* Ru(0001) (clean surface), reaction C6H17N2Si* → CH2* + C5H15N2Si* at a full inhibitor layer of bis(dimethylamino)dimethylsilane (bound by SiMe2(NMe2)2 → SiC6H17N2* + ½ H2; 1.9 per nm²), 1.57 nm² supercell: rev-vdW-DF2//r2SCAN+rVV10 (remark: r2SCAN+rVV10 missed its lab check on layers' densities and losses) E_a 0.22 eV
* bare TiN(100), reaction Mo(CO)6 → Mo(CO)5* + CO* at a full inhibitor layer of ethanol (bound by EtOH → C2H5O* + ½ H2; 6.7 per nm²), 1.78 nm² cell: r2SCAN+rVV10 (remark: not checked against measurements; from a constrained structure, not a true saddle; its electronic state is in doubt) activation energy from the adsorbed state 1.86 eV
* α-cristobalite SiO2(101) with 4.9 single silanols per nm², reaction Ru(tmm)(CO)3 → Ru(tmm)(CO)2* + CO (Ru(tmm)(CO)3 = tricarbonyl(trimethylenemethane)ruthenium), 1.63 nm² cell: ωB97M-V//r2SCAN+rVV10 (remark: r2SCAN+rVV10 missed its lab check on barriers; a lower path may exist) activation energy from the adsorbed state 1.62 eV, transition-state level, with the zero of energy at the separated reactants 1.02 eV
* model Ru native oxide: disordered RuO2 overlayer on Ru(0001), 3.8 OH per nm², reaction RuCpEt(CO)2 → RuC7H5O2* + C2H5* (RuCpEt(CO)2 = dicarbonyl(cyclopentadienyl)(ethyl)ruthenium), 1.57 nm² supercell: rev-vdW-DF2//r2SCAN+rVV10 (remark: r2SCAN+rVV10 missed its lab check on barriers; its electronic state is in doubt; one patch of a glass that a learned potential made) activation energy from the adsorbed state 1.27 eV, transition-state level, with the zero of energy at the separated reactants 0.45 eV